DFT results

chalcopyrite CdGeP2 (110), 8.1 Å film by SevenNet-l3i5 (machine-learned potential) -> surface energy per unit area 0.5 J/m2